Calculated properties

When triclinic C₄H₅ON₂Br (#2) is calculated with r2SCAN+rVV10 shifted to the HSE06 gap, the refractive index at long wavelengths is 1.74, the electronic permittivity is 3.01, the refractive index at 589 nm is 1.77, the birefringence at long wavelengths is 0.335, the birefringence at 589 nm is 0.365 and the Abbe number is 34.

When tetragonal CaBi₂F₈ (#139) is calculated with r2SCAN shifted to the HSE06 gap with spin–orbit coupling, the refractive index at long wavelengths is 1.70, the electronic permittivity is 2.90, the refractive index at 589 nm is 1.73, the birefringence at long wavelengths is 0.033, the birefringence at 589 nm is 0.036 and the Abbe number is 33.

We ran r2SCAN shifted to the HSE06 gap on orthorhombic EuZnH₄ (#62) and found that its refractive index at long wavelengths is 2.42, its electronic permittivity is 5.84, its refractive index at 589 nm is 2.98, its birefringence at long wavelengths is 0.063, its birefringence at 589 nm is 0.204 and its onset of direct absorption at 1 per μm is 1.87 eV.

We ran r2SCAN shifted to the HSE06 gap on Na5P3O10 (C2/c) and found that its refractive index at long wavelengths is 1.51, its electronic permittivity is 2.27, its refractive index at 589 nm is 1.52, its birefringence at long wavelengths is 0.015, its birefringence at 589 nm is 0.015 and its Abbe number is 78. In the lab, Na5P3O10 (α) shows a refractive index of 1.504 (at 589 nm, greatest principal value).

We ran r2SCAN+rVV10 shifted to the HSE06 gap on triclinic C₉H₁₀ClFO₂S (#2) and found that its refractive index at long wavelengths is 1.73, its electronic permittivity is 2.98, its refractive index at 589 nm is 1.76, its birefringence at long wavelengths is 0.282, its birefringence at 589 nm is 0.312 and its Abbe number is 31.

When monoclinic CaIrF₅ (#15) is calculated with r2SCAN shifted to the HSE06 gap, the refractive index at long wavelengths is 1.58, the electronic permittivity is 2.50, the refractive index at 589 nm is 1.60, the birefringence at long wavelengths is 0.071, the birefringence at 589 nm is 0.098 and the Abbe number is 34.

When monoclinic CsBaSiO₃(OH) (#4) is calculated with r2SCAN shifted to the HSE06 gap, the refractive index at long wavelengths is 1.64, the electronic permittivity is 2.70, the refractive index at 589 nm is 1.66, the birefringence at long wavelengths is 0.017, the birefringence at 589 nm is 0.018 and the Abbe number is 55.

We ran r2SCAN shifted to the HSE06 gap on monoclinic MgCd₂WO₆ (#14) and found that its refractive index at long wavelengths is 2.21, its electronic permittivity is 4.87, its refractive index at 589 nm is 2.29, its birefringence at long wavelengths is 0.042, its birefringence at 589 nm is 0.048 and its Abbe number is 20.

When Na2Mn3I2Cl6 (R-3m) is calculated with r2SCAN+U+rVV10 shifted to the HSE06 gap, the refractive index at long wavelengths is 1.83, the electronic permittivity is 3.37, the refractive index at 589 nm is 1.88, the birefringence at long wavelengths is 0.030, the birefringence at 589 nm is 0.035 and the Abbe number is 29.

When monoclinic YInS₃ (#11) is calculated with r2SCAN+rVV10 shifted to the HSE06 gap, the refractive index at long wavelengths is 2.28, the electronic permittivity is 5.22, the refractive index at 589 nm is 2.41, the birefringence at long wavelengths is 0.036, the birefringence at 589 nm is 0.054 and the Abbe number is 13.

We ran r2SCAN+rVV10 shifted to the HSE06 gap on Cs2CaCdP2 (P-4m2) and found that its refractive index at long wavelengths is 2.60, its electronic permittivity is 6.73, its refractive index at 589 nm is 3.01, its birefringence at long wavelengths is 0.077, its birefringence at 589 nm is 0.076 and its onset of direct absorption at 1 per μm is 1.90 eV.

When monoclinic SnCl₄·5H₂O (#15) is calculated with r2SCAN+rVV10 shifted to the HSE06 gap, the refractive index at long wavelengths is 1.64, the electronic permittivity is 2.70, the refractive index at 589 nm is 1.67, the birefringence at long wavelengths is 0.033, the birefringence at 589 nm is 0.037 and the Abbe number is 43.

We ran r2SCAN+rVV10 shifted to the HSE06 gap on monoclinic C₁₀H₈Br₂N₂Pb (#15) and found that its refractive index at long wavelengths is 1.93, its electronic permittivity is 3.71, its refractive index at 589 nm is 2.01, its birefringence at long wavelengths is 0.322, its birefringence at 589 nm is 0.378 and its onset of direct absorption at 1 per μm is 3.10 eV.

When orthorhombic Ni(O₂)₂F₂ (#29) is calculated with r2SCAN+rVV10 shifted to the HSE06 gap, the refractive index at long wavelengths is 1.73, the electronic permittivity is 3.00, the refractive index at 589 nm is 1.83, the birefringence at long wavelengths is 0.206, the birefringence at 589 nm is 0.272 and the Abbe number is 7.8.

When K2UTiS6 (Cm) is calculated with r2SCAN shifted to the HSE06 gap, the refractive index at long wavelengths is 3.44, the electronic permittivity is 11.8, the refractive index at 589 nm is 2.46, the birefringence at long wavelengths is 0.177, the birefringence at 589 nm is 0.686 and the onset of direct absorption at 1 per μm is 1.06 eV.

We ran r2SCAN shifted to the HSE06 gap on rhombohedral LaZn₃As₃ (#148) and found that its refractive index at long wavelengths is 3.47, its electronic permittivity is 12.1, its refractive index at 589 nm is 4.63, its birefringence at long wavelengths is 0.107, its birefringence at 589 nm is 0.574 and its onset of direct absorption at 1 per μm is 1.80 eV.

We ran r2SCAN shifted to the HSE06 gap on tetragonal AgHgF₄ (#140) and found that its refractive index at long wavelengths is 1.81, its electronic permittivity is 3.29, its refractive index at 589 nm is 1.89, its birefringence at long wavelengths is 0.106, its birefringence at 589 nm is 0.150 and its Abbe number is 10.

We ran r2SCAN+U shifted to the HSE06 gap on triclinic Fe₂Ti₃Nb(PO₄)₆ (#1) and found that its refractive index at long wavelengths is 1.93, its electronic permittivity is 3.73, its refractive index at 589 nm is 1.74, its birefringence at long wavelengths is 0.389, its birefringence at 589 nm is 0.065 and its onset of direct absorption at 1 per μm is 1.48 eV.

We ran r2SCAN+rVV10 shifted to the HSE06 gap on monoclinic La₃YSe₆ (#14) and found that its refractive index at long wavelengths is 2.57, its electronic permittivity is 6.61, its refractive index at 589 nm is 2.77, its birefringence at long wavelengths is 0.093, its birefringence at 589 nm is 0.113 and its Abbe number is 9.5.

We ran r2SCAN shifted to the HSE06 gap on SrMg2(AsO4)2 (P-1) and found that its refractive index at long wavelengths is 1.69, its electronic permittivity is 2.86, its refractive index at 589 nm is 1.71, its birefringence at long wavelengths is 0.025, its birefringence at 589 nm is 0.026 and its Abbe number is 58.

When monoclinic K₂NaInCl₆ (#14) is calculated with r2SCAN+rVV10 shifted to the HSE06 gap, the refractive index at long wavelengths is 1.68, the electronic permittivity is 2.81, the refractive index at 589 nm is 1.70, the birefringence at long wavelengths is 0.002, the birefringence at 589 nm is 0.002 and the Abbe number is 41.

We ran r2SCAN+rVV10 shifted to the HSE06 gap on monoclinic C₁₂H₈CdN₈ (#15) and found that its refractive index at long wavelengths is 1.96, its electronic permittivity is 3.82, its refractive index at 589 nm is 2.04, its birefringence at long wavelengths is 0.702, its birefringence at 589 nm is 0.816 and its Abbe number is 14.

When hexagonal YHSe (#187) is calculated with r2SCAN shifted to the HSE06 gap, the refractive index at long wavelengths is 2.72, the electronic permittivity is 7.39, the refractive index at 589 nm is 2.92, the birefringence at long wavelengths is 0.032, the birefringence at 589 nm is 0.008 and the onset of direct absorption at 1 per μm is 2.75 eV.

When triclinic EuFeP₂O₇ (#2) is calculated with r2SCAN+U shifted to the HSE06 gap, the refractive index at long wavelengths is 1.78, the electronic permittivity is 3.16, the refractive index at 589 nm is 1.98, the birefringence at long wavelengths is 0.096, the birefringence at 589 nm is 0.396 and the onset of direct absorption at 1 per μm is 2.27 eV.